Calculated properties

Q: What does r²SCAN give for InAl2PAs2 [I-4m2] (-3% uniaxial strain along [110])?
A: The E(ε) − E(0) is 4.805 meV per atom and the uniaxial stress σ (positive in tension) is -2.067 GPa.

Q: What does LDA give for zincblende zinc(II) sulfide (+3% strain along [110], no Poisson relaxation)?
A: The E(ε) − E(0) is 6.701 meV per atom and the uniaxial stress σ (positive in tension) is 4.212 GPa.

Q: What does LDA give for zincblende magnesium telluride (-1% uniaxial strain parallel to [001])?
A: The E(ε) − E(0) is 0.232 meV per atom and the uniaxial stress σ (positive in tension) is -0.221 GPa.

Task: estimate the PET-MAD-S 1.6+D3(BJ) (machine-learned potential) result for rutile TiO2 [P42/mnm] (+5.4% shear strain between [110] and [001]).
Answer: E(ε) − E(0) 11.44 meV per atom and σ_shear 6.624 GPa

Task: estimate the rVV10 result for Mg3BN3 [P63/mmc] (+0.75% biaxial strain in the (0001) plane).
Answer: E(ε) − E(0) 0.917 meV per atom and half-trace of the in-plane stress tensor (compression negative) 1.523 GPa

Task: estimate the SevenNet-l3i5 (machine-learned potential) result for tetragonal BeS (beryllium sulphide) [P42/mnm, #136] (+1% uniaxial strain parallel to [001]).
Answer: E(ε) − E(0) 0.704 meV per atom and uniaxial stress σ (positive in tension) 1.489 GPa

Task: estimate the LDA result for LiVTe2 [P63/mmc] (+2% biaxial strain in the (0001) plane, other dimensions held).
Answer: E(ε) − E(0) 7.434 meV per atom and half-trace of the in-plane stress tensor (compression negative) 2.840 GPa

Task: estimate the r²SCAN+D3(BJ) result for orthorhombic Sc2RbCl7 [Cmmm, #65] (biaxially strained by -1.5% in the (001) plane).
Answer: E(ε) − E(0) 4.062 meV per atom and half-trace of the in-plane stress tensor (compression negative) -1.726 GPa

Q: What does PET-OMat-S (machine-learned potential) give for rhombohedral Sc3S2 [R-3m, #166] (applied [11-20]–[0001] shear of +6.75%)?
A: The E(ε) − E(0) is 14.07 meV per atom and the σ_shear is 3.322 GPa.

Task: estimate the rigid-ion Morse (force field) result for rhombohedral barium titanium oxide [R3m, #160] (biaxially strained by -0.8% in the (11-20) plane) (remark: doubtful).
Answer: E(ε) − E(0) 1.824 meV per atom and half-trace of the in-plane stress tensor (compression negative) -2.861 GPa

Task: estimate the OFR2 result for cubic CdMg3Te4 [P-43m, #215] (-1.5% strain along [111], no Poisson relaxation).
Answer: E(ε) − E(0) 1.696 meV per atom and uniaxial stress σ (positive in tension) -0.979 GPa

Q: What does PBEsol give for BaSi2 [P6/mmm] (-3% biaxial strain in the (11-20) plane, other dimensions held) (remark: doubtful)?
A: The E(ε) − E(0) is 19.49 meV per atom.